Calculated properties

CuCs₃F₆ (P-1, triclinic), at 6 GPa | SevenNet-l3i5 (machine-learned potential) (remark: doubtful; without LO-TO splitting) | maximum zone-center phonon frequency (no LO-TO splitting): 494 1/cm
cadmium diarsenide (I4₁22, tetragonal), +0.8% uniaxial strain along [001] | PET-OMAD-S (machine-learned potential) (remark: without LO-TO splitting) | maximum zone-center phonon frequency (no LO-TO splitting): 246 1/cm
V₄WSc (F-43m, cubic) | optB88-vdW (remark: without LO-TO splitting) | maximum zone-center phonon frequency (no LO-TO splitting): 326 1/cm
W₄Ti (R-3m, rhombohedral), on the lattice of TiTa4 | DFT-r2SCAN (remark: without LO-TO splitting) | maximum zone-center phonon frequency (no LO-TO splitting): 238 1/cm
BaAlIn2Ge (Imm2) | DFT-HSE06 (remark: without LO-TO splitting) | maximum zone-center phonon frequency (no LO-TO splitting): 212 1/cm
Zn₂Ba₃O₅ (Immm, orthorhombic) | DFT-PBEsol (remark: without LO-TO splitting) | maximum zone-center phonon frequency (no LO-TO splitting): 484 1/cm
ZnNi2Cu3 (P6/mmm) | PET-OMat-S (machine-learned potential) (remark: without LO-TO splitting) | maximum zone-center phonon frequency (no LO-TO splitting): 391 1/cm
ordered Cd₀.₂Zn₀.₈Se₀.₈Te₀.₂ (Imm2, orthorhombic), at 1 GPa | Stillinger-Weber (force field) (remark: without LO-TO splitting) | maximum zone-center phonon frequency (no LO-TO splitting): 333 1/cm